We ran PBEsol on BaSnO₃ (perovskite) (fully optimized at 0 GPa, space group I4/mcm, pseudocubic axes chosen so that a ≤ b ≤ c) (remark: the same calculation in r2SCAN+rVV10 missed its lab check; its symmetry isn't settled; the gap is narrow, which makes responses unsure) and found that its relative contribution of the soft mode to the lattice dielectric constant along a is 0.38, its proportion of the ionic dielectric response along b arising from the soft phonon is 0.38 and its fractional soft-mode contribution to ε_ion along c is 0.36.